DFT results

[r²SCAN+rVV10//rev-vdW-DF2] reaction Ti(CH3)Cl3(g) + 5/2 [AlCl3]2(g) + 15/2 H2(g) → Al3Ti(s) + Al(CH3)Cl2(g) + AlCl(g) + 15 HCl(g) (remark: this method missed its lab check, putting depositions too far uphill): electronic energy change of the reaction, ΔE = 19.82 eV, Gibbs free energy of reaction at 200 °C and 1 bar partial pressure of each gas = 15.42 eV, Gibbs free energy of reaction at 300 °C and 1 bar partial pressure of each gas = 14.52 eV, Gibbs free energy of reaction at 400 °C and 1 bar partial pressure of each gas = 13.64 eV
[r²SCAN+rVV10//rev-vdW-DF2] reaction 2 Al(CH3)3(g) + 5 MoO2I2(g) → Mo(s) + 4 MoOI2(g) + 2 AlI(g) + 6 CO(g) + 9 H2(g) (remark: this method missed its lab check, putting depositions too far uphill): electronic energy change of the reaction, ΔE = 21.03 eV, Gibbs free energy of reaction at 200 °C and 1 bar partial pressure of each gas = 10.16 eV, Gibbs free energy of reaction at 300 °C and 1 bar partial pressure of each gas = 8.29 eV, Gibbs free energy of reaction at 400 °C and 1 bar partial pressure of each gas = 6.40 eV